{"compound": "C4H6N6O6", "space_group": "No. 2", "method": "r2SCAN+rVV10", "conduction-band effective mass [m₀]": 3.20}
{"compound": "Ca3CuAu", "space_group": "No. 12", "method": "r2SCAN", "G [GPa]": 12.1, "Young's modulus E [GPa]": 32.6, "ν": 0.34, "mass density [g/cc]": 4.61, "incompressibility K [GPa]": 33.2, "universal anisotropy index A^U": 0.87}
{"compound": "BaLa5P6", "space_group": "No. 12", "method": "r2SCAN+rVV10", "wavelength at the reflectance minimum [nm]": 420, "R_min at the reflectivity dip [%]": 26}
{"compound": "Cs4(HSeO4)2(H3AsO4)(SeO4)", "space_group": "No. 4", "method": "HSE06", "theoretical electronic band gap [eV]": 5.8}
{"compound": "BaSrCa", "space_group": "No. 42", "method": "r2SCAN", "electronic DOS at the Fermi energy [per eV per atom]": 1.20}
{"compound": "B2 ZrRu", "method": "r2SCAN", "average atomic basin volume of zirconium from Bader analysis [Å^3]": 13.0, "average atomic basin volume of ruthenium from Bader analysis [Å^3]": 21.6}
{"compound": "ScMg2Pt", "space_group": "No. 63", "method": "r2SCAN", "average atomic basin volume of scandium from Bader analysis [Å^3]": 13.9, "average atomic basin volume of magnesium from Bader analysis [Å^3]": 9.3, "average atomic basin volume of platinum from Bader analysis [Å^3]": 46.3}
{"compound": "Pd2CrO6", "space_group": "No. 2", "method": "r2SCAN+rVV10", "elastic constant C24 [GPa]": 55.9, "elastic constant C25 [GPa]": 1.5, "elastic constant C26 [GPa]": 0.4, "elastic constant C34 [GPa]": 78.9, "elastic constant C35 [GPa]": 1.5, "elastic constant C36 [GPa]": 2.6}
{"compound": "Rb3Np3TiS8", "space_group": "No. 166", "method": "r2SCAN+rVV10", "cell volume per atom [Å3/atom]": 28}
{"compound": "Ti3As2", "space_group": "No. 62", "method": "r2SCAN", "(ρλ)_max (worst transport axis) [×10⁻¹⁶ Ω m²]": 46.6}
{"compound": "InAsO3", "space_group": "No. 160", "method": "r2SCAN", "avg. Bader charge (In) [e]": 2.01, "avg. Bader charge (As) [e]": 1.77, "avg. Bader charge (O) [e]": -1.26}
{"compound": "Ba2PdIn7", "space_group": "No. 115", "method": "r2SCAN", "avg. Bader charge (Ba) [e]": 1.27, "avg. Bader charge (Pd) [e]": -0.79, "avg. Bader charge (In) [e]": -0.25}
{"compound": "C16H12Cd3N2O16", "space_group": "No. 2", "method": "r2SCAN+rVV10", "electron density-of-states effective mass [m₀]": 4.9, "Nc at 300 K [cm^-3]": 2.7e+20, "energy of the next conduction band above the lowest one [eV]": 0.32, "hole effective mass [m₀]": 5.3, "mdh* [m₀]": 5.8, "effective valence band density of states (300 K) [cm^-3]": 3.5e+20}
{"compound": "Rb2Er2PaS6", "space_group": "No. 12", "method": "r2SCAN+rVV10", "μ_Pa (excl. 4f moments) [Bohr magnetons]": 0.91}
{"compound": "LaNiSiN", "space_group": "No. 129", "method": "r2SCAN", "remark": "metallic, and in good metals electrons carry most of the heat", "electron thermal conductivity ke at 300 K (WF law) [W m-1 K-1]": 35, "B/G ratio": 2.04, "longitudinal elastic wave velocity (vl) [km s⁻¹]": 6.12, "vt [km s⁻¹]": 3.33, "Debye sound velocity vD [km s⁻¹]": 3.72, "Debye temperature θD [K]": 446, "κ_min [W m-1 K-1]": 1.2}
{"compound": "Sr2Pt3AgSb4", "space_group": "No. 115", "method": "r2SCAN", "EFG Vzz (Sr) [×10²¹ V/m²]": 1.23, "EFG asymmetry (Sr)": 0.93, "modulus of the strontium nuclear quadrupole coupling e²Qq/h [MHz]": 9.10, "position of the highest-frequency peak in the strontium NQR spectrum [MHz]": 1.40, "EFG Vzz (Ag) [×10²¹ V/m²]": -2.11, "EFG asymmetry (Ag)": 0.00}
{"compound": "ScAgAu2Zn2", "space_group": "No. 164", "method": "r2SCAN", "cell volume per atom [Å3/atom]": 17}
{"compound": "lead metasilicate", "space_group": "No. 13", "method": "r2SCAN", "conduction-band effective mass [m₀]": 1.10}
{"compound": "Sc4Rh3Pd", "space_group": "R-3m", "method": "r2SCAN", "formation enthalpy [eV atom⁻¹]": -1.0}
{"compound": "Ra2ScAmO6", "space_group": "No. 225", "method": "r2SCAN", "conduction-band effective mass [m₀]": 12.00}
{"compound": "NaTlTeF6", "space_group": "No. 163", "method": "r2SCAN", "conduction-band effective mass [m₀]": 2.00}
{"compound": "Hf5Ru4Cu", "space_group": "No. 123", "method": "r2SCAN", "remark": "metallic, and in good metals electrons carry most of the heat", "B/G ratio": 2.03, "longitudinal elastic wave velocity (vl) [km s⁻¹]": 4.84, "vt [km s⁻¹]": 2.64, "Debye sound velocity vD [km s⁻¹]": 2.95, "Debye temperature θD [K]": 342, "κ_min [W m-1 K-1]": 0.86}
{"compound": "ZrNi12In3", "space_group": "No. 123", "method": "r2SCAN", "Zr 4d orbital occupancy per atom": 3.3, "centre of gravity of the occupied Zr 4d states with respect to the Fermi energy [eV]": -2.98, "Ni 3d orbital occupancy per atom": 8.9, "centre of gravity of the occupied Ni 3d states with respect to the Fermi energy [eV]": -1.77, "In 5s orbital occupancy per atom": 1.3, "centre of gravity of the occupied In 5s states with respect to the Fermi energy [eV]": -6.64}
{"compound": "KFe4(PO4)3", "space_group": "P21/c", "method": "r2SCAN+U", "me* along b [m₀]": 14, "electron effective mass along a direction 6° from [100] [m₀]": 18}
{"compound": "Tl2NbOF5", "space_group": "No. 107", "method": "r2SCAN+rVV10", "electron density-of-states effective mass [m₀]": 8.3, "Nc at 300 K [cm^-3]": 6e+20, "energy of the next conduction band above the lowest one [eV]": 0.52, "hole effective mass [m₀]": 0.93, "mdh* [m₀]": 1.7, "effective valence band density of states (300 K) [cm^-3]": 5.7e+19}
{"compound": "Cs5RbF6", "space_group": "No. 12", "method": "r2SCAN shifted to the HSE06 gap", "refractive index extrapolated to infinite wavelength": 1.51, "high-frequency dielectric constant ε∞": 2.28, "refractive index n (λ = 589 nm)": 1.52, "optical anisotropy Δn in the long-wavelength limit": 0.000, "optical birefringence at 589 nm": 0.000, "Vd": 77}
{"compound": "KFeP", "space_group": "P4/nmm", "method": "r2SCAN+rVV10", "avg. Bader charge (K) [e]": 0.58, "avg. Bader charge (Fe) [e]": 0.57, "avg. Bader charge (P) [e]": -1.15}
{"compound": "CaNiIn5", "space_group": "No. 123", "method": "r2SCAN", "Ni 3d orbital occupancy per atom": 8.9, "centre of gravity of the occupied Ni 3d states with respect to the Fermi energy [eV]": -1.92, "In 5s orbital occupancy per atom": 1.2, "centre of gravity of the occupied In 5s states with respect to the Fermi energy [eV]": -5.55, "In 5p orbital occupancy per atom": 2.2, "centre of gravity of the occupied In 5p states with respect to the Fermi energy [eV]": -3.18}
{"compound": "SrLaY2Se4", "space_group": "P2/m", "method": "r2SCAN+rVV10", "formation enthalpy [eV atom⁻¹]": -2.2}
{"compound": "C14H28Cu2O20", "space_group": "P-1", "method": "r2SCAN+rVV10", "mean local plus induced spin moment per Cu atom [Bohr magnetons]": 1}
{"compound": "ScRu2RhGa4", "space_group": "No. 166", "method": "r2SCAN", "absorption cross section per unit volume of a small sphere in water from 400 to 700 nm [μm²/μm³]": 14, "absorption cross section per unit volume of a small sphere in water from 700 to 1350 nm [μm²/μm³]": 5.8}
{"compound": "Rh2In3", "space_group": "No. 164", "method": "r2SCAN", "avg. Bader charge (Rh) [e]": -0.82, "avg. Bader charge (In) [e]": 0.54}